With DFT-LDA, we obtain for CuIn in Pm-3m (remark: doubtful) an avg. Fermi velocity vF of 11.46 10⁵ m/s.

With SCAN, we obtain for RuSi in P6_3/mmc (relaxed from the NiAs structure type) (remark: doubtful) an avg. Fermi velocity vF of 2.351 10⁵ m/s.